First-principles data

Task: estimate the r²SCAN with HSE06 band edges result for a Hf-on-Si antisite defect (Hf_Si) in Hf₃SiO₈ (space group I4̄2m) (in the growth that favours it most) (remark: further charges may be stable).
Answer: formation energy (charge 0, Fermi level at VBM) 0.55 eV